Relaxed structures from a DFT study of a Ga vacancy near the interface of SiO2 on the polar faces of Al0.25Ga0.75N

They can include metastable forms and reference structures, such as a clean host or a free molecule. Learned potentials proposed many of the starting structures, and made any amorphous part.

A periodic cell (Al20Ga58H6N75O73Si33, net moment 1 μB), relaxed in r2SCAN:
265
Lattice="11.4786 0 0 -0.4415 11.4701 0 0.8757 -0.6175 24.9292" pbc="T T T"
N 2.302 8.833 0.441
N 8.499 7.168 0.482
N 4.624 11.058 0.573
N 9.41 4.149 0.678
N 6.243 4.887 0.735
N 3.298 5.712 0.716
N 0.168 6.439 0.702
N 5.426 7.928 0.676
N 1.039 3.391 0.848
N 10.764 9.561 0.832
N 7.789 10.321 0.835
N 1.883 0.41 0.861
N 10.379 1.131 0.922
N 7.229 1.903 0.859
N 4.136 2.692 0.95
Ga 8.033 5.396 1.241
Ga 10.302 7.709 1.218
Ga 4.099 9.296 1.214
Ga 6.792 0.083 1.333
Ga 3.748 0.843 1.306
Ga 11.158 4.695 1.339
Ga 1.928 7.028 1.269
Ga 7.221 8.509 1.291
Al 1.061 10.061 1.281
Ga 9.017 2.387 1.403
Ga 2.791 3.973 1.43
Al 5.024 6.169 1.373
Al 9.495 10.851 1.42
Al 0.599 1.653 1.455
Ga 5.912 3.167 1.497
N 8.037 5.441 3.227
N 10.289 7.723 3.195
N 7.17 8.481 3.248
N 4.115 9.23 3.206
N 1.111 9.982 3.199
N 6.774 0.088 3.284
N 3.731 0.854 3.282
N 0.631 1.645 3.319
N 8.977 2.401 3.349
N 11.173 4.691 3.287
N 5.017 6.212 3.265
N 1.984 7.014 3.258
N 9.459 10.793 3.293
N 5.913 3.204 3.41
N 2.813 3.999 3.362
Ga 8.518 7.222 3.849
Ga 1.955 0.328 3.875
Ga 10.33 1.121 3.923
Ga 4.124 2.653 3.944
Ga 1.037 3.438 3.947
Ga 9.393 4.209 3.922
Al 6.321 4.978 3.918
Al 3.279 5.752 3.918
Ga 0.175 6.485 3.871
Al 5.431 7.985 3.897
Al 2.4 8.762 3.889
Ga 10.792 9.5 3.852
Ga 7.664 10.262 3.868
Ga 4.576 11.014 3.914
Ga 7.21 1.869 3.962
N 5.317 8.004 5.739
N 1.937 0.346 5.824
N 6.325 4.972 5.818
N 3.239 5.746 5.819
N 8.705 7.079 5.763
N 2.401 8.752 5.82
N 10.788 9.518 5.809
N 7.69 10.553 5.784
N 10.33 1.122 5.862
N 7.185 1.85 5.904
N 4.112 2.649 5.887
N 0.996 3.447 5.88
N 9.445 4.205 5.874
N 0.208 6.451 5.851
N 4.59 11.015 5.886
Al 1.953 6.988 6.421
Al 6.718 0.116 6.501
Ga 3.695 0.842 6.48
Ga 0.627 1.632 6.474
Ga 8.979 2.391 6.456
Ga 5.885 3.2 6.49
Ga 2.785 3.967 6.456
Al 11.186 4.701 6.453
Ga 8.058 5.438 6.533
Ga 5.044 6.3 6.499
Ga 10.35 7.761 6.476
Al 4.178 9.243 6.457
Ga 1.073 10.036 6.457
Ga 9.48 10.787 6.462
N 11.183 4.67 8.341
N 1.934 6.963 8.329
N 6.751 0.113 8.388
N 3.671 0.886 8.441
N 0.65 1.579 8.42
N 8.976 2.381 8.379
N 5.864 3.232 8.45
N 2.809 3.916 8.396
N 10.287 7.774 8.416
N 4.174 9.234 8.386
N 1.063 10.099 8.429
N 9.445 10.769 8.39
N 8.035 5.438 8.48
N 5.059 6.246 8.514
N 7.137 8.482 8.75
Al 4.115 2.676 8.947
Ga 0.13 6.461 8.947
Ga 2.376 8.764 8.924
Ga 10.314 1.108 8.981
Ga 7.205 1.918 9.031
Ga 1.034 3.393 9.04
Ga 9.421 4.16 9.024
Ga 3.275 5.681 9.033
Ga 7.663 10.315 8.994
Ga 4.552 11.038 9.042
Al 1.957 0.371 9.055
Al 6.313 4.956 9.146
Ga 8.545 7.213 9.116
Ga 10.782 9.539 9.092
Al 5.37 7.993 9.195
N 4.085 2.728 10.786
N 10.3 1.118 10.886
N 9.433 4.1 10.936
N 0.155 6.488 10.873
N 2.356 8.689 10.866
N 7.692 10.298 10.926
N 1.989 0.391 11.007
N 7.253 1.916 10.981
N 0.991 3.308 10.987
N 3.201 5.718 11.028
N 4.527 11.023 11.033
N 6.314 4.932 11.11
N 8.546 7.234 11.068
N 10.825 9.578 11.089
Al 1.876 6.953 11.195
N 5.321 8.074 11.188
Ga 6.786 0.116 11.53
Ga 3.8 1.004 11.517
Ga 11.198 4.672 11.526
Al 0.55 1.541 11.569
Al 9.02 2.366 11.566
Ga 5.817 3.082 11.588
Ga 1.176 10.054 11.587
Ga 9.434 10.832 11.552
Ga 2.745 3.891 11.662
Ga 8.159 5.398 11.676
Ga 7.212 8.537 11.685
Al 3.932 9.339 11.683
Ga 4.966 6.206 11.823
Ga 10.339 7.738 11.758
O 5.072 1.972 13.038
O 2.665 9.757 13.121
O 11.715 0.956 13.188
H 2.792 3.775 13.181
O 6.952 -0.065 13.299
O 9.308 2.128 13.259
O 11.391 5.136 13.266
H 10.55 7.854 13.272
O 8.695 5.244 13.39
O 7.535 8.911 13.454
O 4.982 6.014 13.647
O 9.094 11.032 13.745
Si 10.298 1.08 13.969
Si 7.507 10.403 14.046
Si 10.088 5.23 14.196
Si 5.208 2.271 14.648
O 3.27 7.695 14.614
Si 3.004 9.279 14.689
O 6.388 3.41 14.769
O 4.4 10.04 14.908
Si 4.13 6.355 14.973
O 3.736 2.718 15.149
O 10.16 3.995 15.231
O 10.1 6.547 15.178
O 2.983 5.231 15.26
O 10.625 1.452 15.506
O 5.616 1.014 15.568
O 6.924 10.469 15.567
O 1.156 3.225 15.693
Si 2.689 3.743 15.831
O 1.893 9.55 15.831
O 7.752 5.59 15.893
Si 5.377 10.912 15.858
Si 11.069 2.947 16.022
Si 7.122 4.075 16.065
O 5.033 6.593 16.341
Si 8.948 6.667 16.29
O 8.639 8.266 16.519
O 10.922 9.659 16.646
O 8.133 3.01 16.744
O 5.917 4.275 17.138
Si 0.967 9.395 17.171
O 4.882 10.562 17.348
O 2.981 3.77 17.399
Si 9.473 9.393 17.352
O 10.622 3.059 17.587
O 8.613 10.745 17.63
Si 5.581 5.769 17.666
O 9.465 6.177 17.747
O 1.071 7.933 17.91
Si 9.064 2.966 18.083
O 1.434 10.536 18.245
O 6.913 6.284 18.489
O 4.382 5.636 18.731
Si 3.126 4.606 18.752
O 9.879 8.91 18.85
Si 5.366 -0.456 18.901
O 8.878 1.588 18.882
Si 8.423 5.782 18.926
Si 8.469 0.037 18.962
O 1.819 5.537 18.963
O 4.479 0.894 19.104
O 8.571 4.168 19.07
O 6.894 -0.066 19.162
Si 1.378 7.062 19.272
Si 1.683 -0.373 19.771
O 3.385 3.435 19.822
O 4.444 9.729 19.786
O 2.099 1.176 19.974
O 2.603 7.808 20.014
Si 3.583 1.854 20.078
Si 9.952 9.84 20.189
O 11.184 10.876 20.185
O 8.897 6.502 20.287
O 11.571 6.883 20.263
O 8.65 10.775 20.27
Si 3.268 9.103 20.718
O 2.14 10.26 20.819
Si 10.186 7.123 21.054
O 10.05 8.716 21.325
O 4.351 1.889 21.494
O 5.793 -0.265 22.072
O 3.65 8.654 22.238
Si 5.259 1.153 22.586
O 10.109 6.451 22.558
O 6.16 8.629 23.142
O 5.353 4.171 23.229
O 1.558 7.31 23.236
O 11.489 4.273 23.277
O 2.761 4.696 23.335
O 6.461 1.926 23.359
O 10.209 1.91 23.368
O 8.789 4.098 23.375
O 7.406 6.247 23.388
O 1.559 0.876 23.488
O 4.688 6.599 23.531
Si 2.705 8.376 23.548
Ga 6.023 10.365 23.514
O 8.21 -0.57 23.556
O 8.744 8.322 23.565
O 10.347 10.347 23.61
O 4.14 0.651 23.729
Ga 7.026 3.708 23.72
Ga 1.2 5.568 23.676
Si 8.963 6.735 23.672
O 2.014 9.861 23.664
Si 10.219 3.455 23.788
Si 4.211 5.066 23.844
Si 6.156 7.23 23.829
Ga 11.293 0.59 23.871
Si 2.727 -0.058 24.029
Si 8.873 9.852 23.99
H 11.591 9.036 24.739
H 8.068 1.262 24.763
H 1.945 2.765 24.752
H 5.099 2.12 24.866

A periodic cell (Al20Ga58H6N75O73Si33, charge +4, net moment 1 μB), relaxed in r2SCAN:
265
Lattice="11.4786 0 0 -0.4415 11.4701 0 0.8757 -0.6175 24.9292" pbc="T T T"
N 2.303 8.815 0.417
N 8.498 7.107 0.468
N 4.575 11.039 0.512
N 5.386 7.905 0.605
N 9.418 4.132 0.669
N 6.232 4.877 0.718
N 3.286 5.706 0.677
N 0.169 6.421 0.667
N 1.871 0.414 0.833
N 7.231 1.934 0.834
N 1.045 3.395 0.817
N 10.788 9.511 0.796
N 10.396 1.17 0.9
N 4.131 2.686 0.921
N 7.768 10.294 0.951
Ga 10.315 7.677 1.138
Ga 7.173 8.43 1.12
Ga 4.076 9.284 1.145
Ga 6.721 0.131 1.166
Ga 3.724 0.843 1.246
Ga 8.022 5.342 1.175
Ga 1.925 7.019 1.215
Al 1.078 10.057 1.218
Ga 11.166 4.686 1.301
Al 5.002 6.15 1.311
Al 9.571 10.868 1.251
Al 0.615 1.668 1.421
Ga 9.022 2.386 1.384
Ga 2.79 3.971 1.385
Ga 5.893 3.169 1.474
N 6.761 0.106 3.234
N 3.736 0.852 3.25
N 8.039 5.431 3.238
N 5.011 6.205 3.223
N 1.98 7.011 3.233
N 10.29 7.723 3.195
N 7.137 8.453 3.17
N 4.109 9.233 3.162
N 1.116 9.984 3.164
Ga 7.689 10.286 3.219
N 9.507 10.801 3.218
N 0.64 1.651 3.298
N 8.98 2.402 3.344
N 2.814 3.994 3.332
N 11.175 4.69 3.27
N 5.916 3.204 3.399
Ga 8.516 7.217 3.547
Ga 1.962 0.332 3.83
Ga 0.192 6.47 3.831
Al 5.39 7.976 3.76
Al 2.395 8.76 3.84
Ga 10.816 9.508 3.791
Ga 10.343 1.128 3.865
Ga 7.215 1.872 3.925
Ga 4.12 2.65 3.908
Ga 1.046 3.44 3.921
Ga 9.413 4.203 3.907
Al 6.309 4.976 3.888
Al 3.271 5.74 3.873
Ga 4.574 11.014 3.858
N 5.182 7.959 5.663
N 1.935 0.357 5.794
N 10.329 1.119 5.822
N 6.341 4.997 5.801
N 3.261 5.745 5.787
N 0.215 6.455 5.829
N 2.427 8.746 5.788
N 10.828 9.516 5.771
N 7.203 1.853 5.879
N 4.118 2.656 5.862
N 1 3.468 5.861
N 9.449 4.234 5.87
N 4.598 11.016 5.852
N 8.188 7.474 6.023
Al 2 6.978 6.424
N 7.667 8.417 6.4
Ga 3.657 0.877 6.487
Ga 0.661 1.673 6.484
Ga 8.995 2.381 6.479
Ga 5.863 3.218 6.496
Ga 2.789 3.968 6.471
Al 11.2 4.704 6.481
Al 4.14 9.29 6.494
Ga 1.169 10.062 6.478
Al 6.485 0.35 6.627
Ga 8.026 5.24 6.646
Ga 5.016 6.233 6.553
Ga 10.679 7.834 6.614
Ga 9.817 10.882 6.58
N 1.948 6.968 8.308
N 6.773 0.116 8.4
N 3.691 0.89 8.427
N 0.663 1.576 8.413
N 8.997 2.391 8.38
N 5.887 3.234 8.437
N 2.827 3.925 8.395
N 11.206 4.676 8.351
N 10.319 7.774 8.442
N 4.192 9.241 8.38
N 1.087 10.097 8.43
N 9.463 10.768 8.392
N 8.056 5.436 8.513
N 5.073 6.244 8.511
N 7.172 8.459 8.552
Ga 10.328 1.131 9.041
Al 4.13 2.683 8.977
Ga 0.176 6.442 9.021
Ga 2.399 8.746 8.984
Ga 7.667 10.246 9.016
Al 1.98 0.379 9.102
Ga 7.238 1.94 9.09
Ga 1.057 3.393 9.079
Ga 9.466 4.161 9.082
Ga 3.278 5.692 9.082
Ga 4.547 11.035 9.104
Al 6.317 4.955 9.201
Ga 8.527 7.25 9.166
Al 5.447 8.012 9.181
Ga 10.822 9.55 9.192
N 4.113 2.739 10.795
N 10.322 1.12 10.913
N 0.185 6.497 10.914
N 2.377 8.688 10.901
N 7.728 10.308 10.922
N 2.026 0.406 11.026
N 7.275 1.931 11.008
N 1.01 3.312 11.005
N 9.458 4.104 10.965
N 3.216 5.729 11.044
N 4.55 11.036 11.05
N 6.336 4.939 11.127
N 8.578 7.244 11.084
N 10.856 9.598 11.136
N 5.357 8.088 11.163
Al 1.899 6.961 11.317
Ga 6.822 0.115 11.552
Ga 3.841 1.032 11.607
Al 0.578 1.54 11.611
Al 9.044 2.375 11.616
Ga 5.832 3.094 11.643
Ga 11.221 4.671 11.586
Ga 9.447 10.844 11.649
Ga 2.772 3.895 11.691
Ga 8.182 5.413 11.714
Ga 7.237 8.55 11.704
Al 3.963 9.347 11.713
Ga 1.22 10.08 11.687
Ga 4.992 6.229 11.848
Ga 10.356 7.744 11.819
O 5.055 1.959 13.046
O 2.645 9.82 13.124
O 11.735 0.908 13.203
H 2.813 3.766 13.203
O 6.977 -0.059 13.309
O 9.353 2.122 13.287
O 11.431 5.176 13.299
H 10.591 7.883 13.323
O 8.741 5.247 13.399
O 7.556 8.916 13.46
O 4.992 6.027 13.65
O 9.111 11.026 13.739
Si 10.332 1.072 14.015
Si 7.512 10.4 14.077
Si 10.12 5.245 14.24
O 3.25 7.713 14.515
Si 5.202 2.285 14.676
O 6.391 3.417 14.744
Si 2.998 9.297 14.701
O 4.412 10.037 14.878
Si 4.111 6.382 14.965
O 3.733 2.747 15.151
O 10.175 3.986 15.23
O 2.97 5.253 15.233
O 10.116 6.566 15.2
O 10.653 1.448 15.54
O 5.611 1.014 15.562
O 6.918 10.47 15.583
O 1.159 3.235 15.7
Si 2.683 3.772 15.842
O 7.752 5.627 15.867
O 1.914 9.562 15.856
Si 5.364 10.913 15.862
Si 7.111 4.116 16.049
Si 11.079 2.955 16.057
O 4.994 6.656 16.328
Si 8.945 6.697 16.299
O 8.65 8.298 16.522
O 8.117 3.059 16.742
O 10.934 9.676 16.658
O 5.881 4.332 17.086
Si 0.973 9.414 17.194
O 4.836 10.569 17.337
O 2.968 3.819 17.405
Si 9.486 9.418 17.365
O 10.605 3.086 17.606
Si 5.554 5.818 17.647
O 8.631 10.774 17.635
O 9.448 6.202 17.757
O 1.087 7.947 17.916
Si 9.04 3.004 18.089
O 1.42 10.547 18.287
O 6.892 6.318 18.468
O 4.365 5.684 18.723
Si 3.119 4.645 18.764
Si 5.353 -0.436 18.886
Si 8.459 0.07 18.95
O 8.844 1.624 18.882
Si 8.391 5.809 18.921
O 9.889 8.943 18.874
O 1.806 5.559 19.016
O 6.885 -0.066 19.131
O 4.472 0.913 19.115
O 8.542 4.199 19.084
Si 1.372 7.09 19.283
Si 1.673 -0.342 19.802
O 3.396 3.468 19.826
O 4.441 9.75 19.783
O 2.084 1.211 19.991
Si 3.57 1.886 20.066
O 2.58 7.839 20.059
Si 9.931 9.88 20.205
O 8.858 6.536 20.293
O 11.551 6.955 20.27
O 8.64 10.829 20.278
O 11.189 10.884 20.27
Si 3.262 9.145 20.706
O 2.156 10.315 20.861
Si 10.152 7.175 21.02
O 9.963 8.757 21.368
O 4.33 1.921 21.504
O 5.835 -0.221 22.005
O 3.665 8.718 22.251
Si 5.258 1.169 22.548
O 10.118 6.47 22.536
O 6.198 8.601 23.062
O 5.354 4.176 23.204
O 1.556 7.299 23.22
O 11.494 4.24 23.265
O 2.742 4.653 23.314
O 7.38 6.214 23.34
O 6.455 1.927 23.369
O 10.137 1.897 23.367
O 8.8 4.163 23.415
Ga 5.962 10.324 23.408
O 1.548 0.867 23.451
O 4.644 6.595 23.472
Si 2.697 8.372 23.507
Ga 1.196 5.554 23.597
Si 8.951 6.646 23.622
O 4.153 0.596 23.698
Ga 7.021 3.706 23.663
Si 6.123 7.201 23.735
O 8.714 8.261 23.7
O 1.961 9.833 23.701
O 7.71 10.853 23.696
Ga 11.286 0.617 23.822
Si 10.217 3.447 23.766
Si 4.19 5.054 23.789
O 10.322 10.334 23.808
Si 2.717 -0.072 23.981
Si 8.837 9.805 24.039
H 8.077 1.342 24.735
H 1.951 2.777 24.719
H 11.66 8.951 24.7
H 5.118 2.119 24.836

A periodic cell (Al20Ga58H6N75O73Si33, charge +1, net moment 2 μB), relaxed in r2SCAN:
265
Lattice="11.4786 0 0 -0.4415 11.4701 0 0.8757 -0.6175 24.9292" pbc="T T T"
N 2.298 8.829 0.436
N 8.497 7.162 0.483
N 4.623 11.058 0.568
N 9.409 4.144 0.678
N 6.242 4.88 0.732
N 3.293 5.706 0.709
N 0.166 6.434 0.694
N 5.423 7.922 0.678
N 1.036 3.387 0.843
N 10.761 9.555 0.83
N 7.787 10.314 0.843
N 1.882 0.408 0.859
N 10.378 1.127 0.921
N 7.228 1.898 0.86
N 4.135 2.69 0.947
Ga 8.031 5.388 1.229
Ga 10.303 7.704 1.205
Ga 4.09 9.297 1.185
Ga 6.79 0.079 1.323
Ga 3.745 0.842 1.294
Ga 11.157 4.691 1.329
Ga 1.924 7.024 1.253
Ga 7.223 8.504 1.275
Al 1.056 10.06 1.268
Al 0.597 1.65 1.447
Ga 9.018 2.382 1.395
Ga 2.787 3.967 1.419
Al 5.019 6.156 1.35
Al 9.496 10.849 1.413
Ga 5.911 3.161 1.49
N 8.037 5.438 3.225
N 10.29 7.722 3.19
N 4.106 9.232 3.193
N 1.107 9.984 3.193
N 6.773 0.086 3.284
N 3.731 0.853 3.278
N 0.632 1.644 3.316
N 8.978 2.399 3.346
N 11.173 4.689 3.282
N 5.011 6.206 3.253
N 1.982 7.013 3.251
N 7.165 8.477 3.261
N 9.458 10.791 3.292
N 5.913 3.203 3.409
N 2.812 3.996 3.358
Ga 8.529 7.214 3.831
Al 5.412 7.982 3.791
Ga 10.793 9.499 3.846
Ga 1.954 0.329 3.867
Ga 10.332 1.121 3.917
Ga 4.124 2.651 3.936
Ga 1.035 3.435 3.939
Ga 9.396 4.205 3.913
Al 6.323 4.973 3.907
Al 3.27 5.746 3.897
Ga 0.175 6.481 3.86
Al 2.388 8.762 3.869
Ga 7.669 10.269 3.858
Ga 4.575 11.019 3.903
Ga 7.212 1.869 3.955
N 5.191 7.967 5.692
N 1.943 0.347 5.82
N 6.33 4.977 5.815
N 3.248 5.758 5.809
N 0.215 6.45 5.845
N 8.723 7.069 5.757
N 2.407 8.749 5.809
N 10.792 9.516 5.806
N 7.688 10.537 5.788
N 10.333 1.121 5.859
N 7.193 1.849 5.9
N 4.118 2.654 5.883
N 1.002 3.45 5.876
N 9.451 4.209 5.87
N 4.597 11.016 5.885
Al 1.949 6.988 6.424
Al 6.725 0.125 6.509
Ga 3.695 0.854 6.483
Ga 0.631 1.633 6.476
Ga 8.986 2.391 6.458
Ga 5.892 3.192 6.492
Ga 2.785 3.96 6.458
Al 11.193 4.702 6.454
Ga 8.069 5.425 6.543
Ga 5.026 6.223 6.537
Ga 10.37 7.76 6.482
Al 4.116 9.299 6.487
Ga 1.067 10.046 6.463
Ga 9.486 10.789 6.466
N 11.19 4.675 8.341
N 1.94 6.968 8.325
N 6.756 0.116 8.392
N 3.678 0.89 8.44
N 0.658 1.581 8.42
N 8.982 2.384 8.378
N 5.87 3.237 8.448
N 2.816 3.923 8.395
N 10.293 7.778 8.419
N 4.182 9.237 8.389
N 1.071 10.101 8.431
N 9.452 10.771 8.391
N 8.039 5.442 8.483
N 5.065 6.252 8.519
N 7.141 8.489 8.771
Ga 2.373 8.762 8.945
Ga 10.321 1.111 8.988
Ga 7.213 1.924 9.039
Al 4.12 2.681 8.954
Ga 1.037 3.395 9.046
Ga 9.431 4.16 9.031
Ga 0.138 6.463 8.958
Ga 7.674 10.329 9.011
Al 1.964 0.376 9.066
Ga 3.268 5.684 9.051
Ga 8.558 7.213 9.129
Ga 10.788 9.545 9.107
Ga 4.558 11.051 9.06
Al 6.322 4.954 9.161
Al 5.368 7.999 9.228
N 4.09 2.735 10.788
N 10.305 1.12 10.888
N 9.438 4.103 10.938
N 0.16 6.494 10.879
N 2.361 8.691 10.878
N 7.699 10.301 10.936
N 1.999 0.397 11.013
N 7.257 1.921 10.986
N 0.995 3.313 10.989
N 3.203 5.724 11.034
N 4.532 11.028 11.039
N 6.318 4.936 11.114
N 8.548 7.24 11.074
N 10.833 9.584 11.099
Al 1.878 6.957 11.23
N 5.323 8.078 11.199
Ga 6.791 0.122 11.54
Ga 3.809 1.015 11.543
Ga 11.202 4.675 11.536
Al 0.555 1.544 11.576
Al 9.026 2.369 11.573
Ga 5.82 3.086 11.599
Ga 1.184 10.064 11.613
Ga 9.442 10.838 11.58
Ga 2.749 3.892 11.67
Ga 8.164 5.399 11.683
Ga 7.216 8.542 11.701
Al 3.934 9.348 11.701
Ga 4.97 6.206 11.839
Ga 10.345 7.745 11.768
O 5.063 1.964 13.037
O 2.656 9.777 13.124
O 11.717 0.946 13.188
H 2.798 3.78 13.187
O 6.958 -0.063 13.304
O 9.316 2.127 13.261
O 11.4 5.149 13.27
H 10.543 7.858 13.283
O 8.706 5.248 13.389
O 7.537 8.913 13.465
O 4.987 6.004 13.654
O 9.097 11.031 13.741
Si 10.304 1.081 13.978
Si 7.508 10.404 14.059
Si 10.096 5.235 14.205
O 3.268 7.696 14.572
Si 5.202 2.271 14.653
Si 3.003 9.279 14.691
O 6.388 3.405 14.757
O 4.406 10.031 14.899
Si 4.124 6.358 14.973
O 3.731 2.728 15.143
O 10.162 3.992 15.225
O 10.104 6.551 15.182
O 2.975 5.238 15.257
O 10.629 1.451 15.512
O 5.604 1.01 15.564
O 6.921 10.474 15.575
O 1.154 3.228 15.694
Si 2.684 3.749 15.834
O 1.902 9.541 15.838
O 7.75 5.597 15.88
Si 5.37 10.91 15.862
Si 11.069 2.949 16.029
Si 7.117 4.083 16.056
O 5.019 6.611 16.338
Si 8.946 6.671 16.29
O 8.641 8.27 16.517
O 10.928 9.655 16.645
O 8.126 3.019 16.739
O 5.904 4.289 17.117
Si 0.969 9.389 17.177
O 4.863 10.559 17.345
O 2.978 3.774 17.4
Si 9.48 9.395 17.352
O 10.613 3.065 17.589
O 8.624 10.749 17.626
Si 5.572 5.779 17.66
O 9.458 6.177 17.746
O 1.072 7.925 17.91
Si 9.053 2.971 18.082
O 1.434 10.529 18.253
O 6.907 6.289 18.48
O 4.377 5.643 18.727
Si 3.125 4.608 18.755
Si 5.363 -0.462 18.9
O 8.864 1.591 18.877
Si 8.413 5.784 18.924
O 9.884 8.912 18.851
Si 8.469 0.037 18.955
O 1.816 5.533 18.975
O 6.894 -0.081 19.148
O 4.482 0.89 19.112
O 8.557 4.17 19.07
Si 1.374 7.059 19.275
Si 1.683 -0.372 19.776
O 3.393 3.436 19.821
O 4.445 9.722 19.786
O 2.096 1.179 19.973
O 2.594 7.809 20.022
Si 3.581 1.854 20.077
Si 9.95 9.841 20.19
O 11.188 10.869 20.201
O 8.886 6.503 20.288
O 11.565 6.886 20.265
O 8.651 10.782 20.267
Si 3.266 9.104 20.715
O 2.149 10.269 20.826
Si 10.177 7.125 21.048
O 10.033 8.716 21.329
O 4.341 1.89 21.501
O 5.798 -0.261 22.062
O 3.65 8.658 22.24
Si 5.255 1.151 22.581
O 10.108 6.448 22.556
O 6.158 8.627 23.149
O 5.353 4.166 23.226
O 1.551 7.307 23.235
O 11.489 4.262 23.277
O 2.756 4.691 23.328
O 6.455 1.919 23.367
O 10.196 1.901 23.376
O 8.788 4.1 23.381
O 7.402 6.239 23.387
O 1.557 0.878 23.491
O 4.686 6.595 23.53
Si 2.697 8.375 23.538
Ga 6.024 10.367 23.499
O 8.211 -0.572 23.569
O 8.735 8.313 23.578
O 10.348 10.336 23.623
O 4.143 0.636 23.729
Ga 7.025 3.7 23.707
Ga 1.195 5.563 23.66
Si 8.96 6.725 23.665
O 1.999 9.856 23.671
Si 10.216 3.447 23.785
Si 4.207 5.061 23.832
Si 6.155 7.224 23.822
Ga 11.291 0.584 23.862
Si 2.724 -0.062 24.023
Si 8.873 9.845 23.991
H 1.942 2.761 24.746
H 11.587 9.034 24.737
H 8.067 1.258 24.763
H 5.105 2.117 24.862
